First-principles data

| crystal | space group | system | theory | result | measured |
|---|---|---|---|---|---|
| AuGaTe₂ | Ibam | - | r²SCAN | theoretical E_gap 0.41 eV | - |
| 4H-silicon carbide | P6₃mc | temperature: 300 | r²SCAN | r2SCAN Boltzmann-transport lattice thermal conductivity κ_l along the best-conducting direction at 300 K 425.54 W m⁻¹ K⁻¹; average lattice thermal conductivity κ_L at 300 K without isotope scattering (Boltzmann transport equation, r2SCAN) 446.28 W m⁻¹ K⁻¹; 4ph scattering rate Γ_4ph normalised by the total rate for heat-carrying modes at 300 K (BTE with r2SCAN force constants) 1.1 %; phonon mean free path at 50% cumulative lattice thermal conductivity at 300 K (BTE, r2SCAN) 679.0 nm; κ_L along a at 300 K (BTE, r2SCAN) 425.54 W m⁻¹ K⁻¹; lattice thermal conductivity along the b axis at 300 K (BTE, r2SCAN) 425.54 W m⁻¹ K⁻¹ | thermal conductivity = 471 W/(m K) (4H, single crystal, in the basal plane, 300 K, semi-insulating) |
| NbReSi | P6̄2m | - | PBEsol | ρ_calc 11.60 g/cm^3; energy relative to the most stable decomposition products 6 meV atom⁻¹; density of states at the Fermi level 0.76 per eV per atom | - |
| Be₅HgI₁₂ | C2 | temperature: 300 | HSE06 | lattice thermal conductivity along the c axis at 300 K (BTE, HSE06) 0.26 W m⁻¹ K⁻¹ | - |
| CuK₃O₂ | Pnnm | - | r2SCAN+U | ρ_calc 2.90 g/cm^3; energy relative to the most stable decomposition products 28 meV atom⁻¹ | - |
| AlVO4 | Cmcm | - | a fit to the RPA's screening (on r2SCAN's bands) | range-separation parameter μ 1.43 Å⁻¹ | - |
| ordered Ba₃V₂Se₀.₅S₇.₅ | R3c | - | r²SCAN | magnetization M 0.00 μB per atom | - |
| As₄LiMgY₃ | P2/m | - | r2SCAN+rVV10 | phonon mean free path at 50% cumulative lattice thermal conductivity at 300 K (BTE, r2SCAN) 41.1 nm; 4ph scattering rate Γ_4ph normalised by the total rate for heat-carrying modes at 300 K (BTE with r2SCAN force constants) 7.9 % | - |
| Cu₂O₄Se | P2₁3 | temperature: 300 | Boltzmann equation in PET-OMat, on a structure that the potential relaxed and DFT didn't | mean phonon thermal conductivity κ_ph at 300 K from the Peierls-Boltzmann equation with a learned interatomic potential 0.97 W m⁻¹ K⁻¹; κ_ph at 300 K along the most thermally conductive direction, from the BTE using a machine learning potential (MLP) 0.97 W m⁻¹ K⁻¹; smallest principal value of the MLIP-based BTE lattice thermal conductivity tensor at 300 K 0.97 W m⁻¹ K⁻¹; κ_ph anisotropy ratio (max/min, 300 K, MLFF + BTE) 1.00; mean phonon thermal conductivity κ_ph at 300 K for isotopically pure material (Boltzmann transport, machine-learned force field) 0.97 W m⁻¹ K⁻¹; MLIP-BTE average phonon linewidth normalized by frequency at 300 K 5.44 % | - |
| CrFeH₂O₄ | R3m | - | r2SCAN+rVV10 | B_0 117 GPa | - |
| LiOSc₃ | Pm3̄m | - | r²SCAN | theoretical E_gap 0.00 eV | - |
| Rb7BaHfNb7O24 | R3m | - | r²SCAN | ρ_calc 5.88 g/cm^3; energy relative to the most stable decomposition products 22 meV atom⁻¹; cohesion energy 6.00 eV per atom | - |